- BaGe4O9 (space group P321), Ga on Ge's site: the study of a defect (r²SCAN, against HSE06's band edges, with one trapped carrier's self-interaction removed) impurity formation energy for a Fermi level at the center of the band gap 0.75 eV
- N$_4$WZn$_3$ (space group Pmn2$_1$, No. 31), Li substituting for Zn ($\mathrm{Li_{Zn}}$): the study of a defect (r²SCAN, against HSE06's band edges) impurity formation energy for a Fermi level at the center of the band gap 1.15 eV
- Ga$_4$HgP$_4$Se (space group R3m, No. 160), Zn substituting for Ga ($\mathrm{Zn_{Ga}}$): the study of a defect (r²SCAN, against HSE06's band edges) impurity formation energy for a Fermi level at the center of the band gap 0.13 eV
- SSeSi (space group P2$_1$/c, No. 14), B substituting for Si ($\mathrm{B_{Si}}$): the study of a defect (r²SCAN+rVV10, against HSE06's band edges) impurity formation energy for a Fermi level at the center of the band gap 0.44 eV
- Zn2SnSiN4 (space group Pmn21), Li on Zn's site: the study of a defect (r²SCAN, against HSE06's band edges, with one trapped carrier's self-interaction removed) impurity formation energy for a Fermi level at the center of the band gap 1.27 eV
- As$_4$CdSi$_2$Zn (space group I$\bar{4}$, No. 82), B substituting for Si ($\mathrm{B_{Si}}$): the study of a defect (r²SCAN, against HSE06's band edges) impurity formation energy for a Fermi level at the center of the band gap 0.70 eV
- wolframite-type ScNbO4 (space group P2/c), Mg on Sc's site: the study of a defect (r²SCAN, against HSE06's band edges, with one trapped carrier's self-interaction removed) impurity formation energy for a Fermi level at the center of the band gap 0.08 eV
- 6H-silicon carbide (space group P6$_3$mc, No. 186), B substituting for Si ($\mathrm{B_{Si}}$): the study of a defect (r²SCAN, against HSE06's band edges, with one trapped carrier's self-interaction removed) impurity formation energy for a Fermi level at the center of the band gap 1.52 eV
- Al$_3$InP$_4$ (space group P$\bar{4}$3m, No. 215), Be substituting for Al ($\mathrm{Be_{Al}}$): the study of a defect (r²SCAN, against HSE06's band edges) impurity formation energy for a Fermi level at the center of the band gap 0.37 eV
- Sm2MgPdO6 (space group #14), substitutional Ca impurity at the Sm site (Ca_Sm): the study of a defect (r²SCAN, against HSE06's band edges, with one trapped carrier's self-interaction removed) impurity formation energy for a Fermi level at the center of the band gap 0.52 eV
- gamma-tristrontium tungstate, Na substituting for Sr ($\mathrm{Na_{Sr}}$): the study of a defect (r²SCAN, against HSE06's band edges) impurity formation energy for a Fermi level at the center of the band gap -0.05 eV
- As$_4$MgSi$_2$Zn (space group I$\bar{4}$, No. 82), B substituting for Si ($\mathrm{B_{Si}}$): the study of a defect (r²SCAN, against HSE06's band edges) impurity formation energy for a Fermi level at the center of the band gap 0.95 eV